DFT results

Compound	System	Theory	Remark	Result
bare β-Si3N4(0001)	S atom (bonded to H and C, and to Si of the surface) of intact adsorbed EtSH, coverage 0.67 per nm²	r2SCAN+rVV10	the surface is metastable, as it has a lower form; at best metastable, as a reacted form is lower	r(S-H) 1.35 Å; r(S-C) 1.84 Å; length of the S-Si bond to the substrate 2.28 Å; perpendicular height above the outermost heavy atom of the adsorbate-free substrate 1.5 Å
α-cristobalite SiO2(101) surface with 4.9 single silanol groups per nm²	S atom (in C7H12HfNS; bonded to H and Hf; accepting an H bond from O, donating an H bond to O) of the adsorbed product of the step O-Hf(C5H5)(NMe2)2* + H2S → O-Hf(C5H5)(NMe2)(SH)* + HNMe2 (earlier: HfCp(NMe2)3 binds at O-H and loses NMe2 as HNMe2), surface concentration Γ = 0.61 nm⁻²	r2SCAN+rVV10	the product may have lower forms	r(S-H) 1.35 Å; r(S-Hf) 2.47 Å; H···A distance as acceptor A in O–H···A 2.21 Å; r(H···O) as hydrogen-bond donor 2.23 Å; perpendicular height above the outermost heavy atom of the adsorbate-free substrate 2.2 Å
(-111)-oriented monoclinic HfO2 after surface hydroxylation (2.3 × 10¹⁴ terminal and 2.3 × 10¹⁴ bridging OH groups/cm²)	S atom (bonded to H and C, and to Hf of the surface; donating an H bond to O) of intact adsorbed EtSH, surface concentration Γ = 0.76 nm⁻²	r2SCAN+rVV10	-	r(S-H) 1.38 Å; r(S-C) 1.83 Å; length of the S-Hf bond to the substrate 2.81 Å; r(H···O) as hydrogen-bond donor 1.82 Å; perpendicular height above the outermost heavy atom of the adsorbate-free substrate 1.0 Å